DFT results

With r²SCAN, we obtain for K2Ge4Se4S5 [P1] a formation energy of -0.61 eV/atom.

Calculations on CuFeSeS [Cmm2] with r²SCAN yield a magnetic moment of 0.00 μB/atom.

Calculations on tetragonal VTaBaN4 [I-4, No. 82] (spin polarisation off) with r²SCAN yield a volume of 18.9 Å³/atom.

Calculations on MgSc2O4 [Fd-3m] with HSE yield a theoretical least direct gap of 5.73 eV.